Calculated properties

r2SCAN run on HgMgS2 (R3m), under 3 GPa pressure finished: average volume per atom = 23 Å³/atom
HSE06 run on FeCd2Ag (P4/mmm) (remark: doubtful) finished: average volume per atom = 18 Å³/atom
AK13 run on wolframite-type ScNbO4 (P2/c), -2% uniaxial strain along [001] finished: mean clamped-ion dielectric constant = 5.006, static refractive index n(0) averaged over directions = 2.237
r2SCAN+SOC run on AlZn3 (R-3m), with the lattice vectors of Au3Al (remark: doubtful) finished: electronic density of states near the Fermi level (within about 0.2 eV) = 0.312 states/eV per atom, average vF = 10.94 10⁵ m/s
MS0 run on RhSrCl6 (R-3m) finished: formation energy per atom = -1.3 eV atom⁻¹
PBEsol run on L12 NiPt3 (Pm-3m) finished: average volume per atom = 14 Å³/atom
HSE06 run on TaNb2MoP4 (Pmm2) finished: average volume per atom = 15 Å³/atom
r2SCAN run on Li2GeF6 (P-31m), with the lattice vectors of Li2SnF6 (remark: without LO-TO splitting) finished: highest optical phonon frequency at Γ = 586 1/cm